Calculated properties

Calculations on the reaction Ru(cymene)(chd)* → Ru(cyclo[C(CH(CH3)2)CHCHC(CH2)CHCH])(chd)* + H* on Ru(0001) precovered with 5.7 NH per nm² (1.59 nm² cell, chd: 1,3-cyclohexadiene, cymene: p-cymene) with rev-vdW-DF2 (remark: this method missed its lab check on clean surfaces' barriers; it binds differently on the clean surface) yield a change in apparent activation energy relative to the clean surface, both measured from the gas phase of 1.00 eV.
With optB88-vdW//rev-vdW-DF2, we obtain for the reaction Mo(C6H6)* → Mo(cyclo[CCHCHCHCHCH])* + H* on Si-terminated tetragonal MoSi2(112) precovered with 9.7 Si per nm² (1.24 nm² cell) (remark: the same calculation in rev-vdW-DF2 missed its lab check on clean surfaces' barriers; the layer has a lower arrangement that the search missed; the barrier may be far too high, as the path may not begin at the reactant's lowest pose; the surface itself rearranges; counts from the reactant's rearranged layer; the top may be too high, as its layer is in a higher form than the reactant's; the barrier may be too low, as DFT didn't follow the whole path; it binds differently on the clean surface) a change in apparent activation energy relative to the clean surface, both measured from the gas phase of 0.64 eV.
Calculations on HCl(ads) → Cl(ads) + H(ads) on Rh(111) with 4.0 Cl atoms per nm² preadsorbed (surface cell area 1.01 nm²) with optB88-vdW//rev-vdW-DF2 (remark: the same calculation in rev-vdW-DF2 missed its lab check on clean surfaces' barriers; the saddle is mainly another motion than the bond's breaking; the clean surface's value is doubtful) yield a change in apparent activation energy relative to the clean surface, both measured from the gas phase of 0.04 eV.
With r2SCAN+rVV10//rev-vdW-DF2, we obtain for the reaction HF* → F* + H* on Mo(321) precovered with 10.8 F per nm² (1.11 nm² cell) (remark: the same calculation in rev-vdW-DF2 missed its lab check on clean surfaces' barriers; the barrier may be too high, as the path starts above the reactants' lowest state; it binds differently on the clean surface) a change in apparent activation energy relative to the clean surface, both measured from the gas phase of 0.85 eV.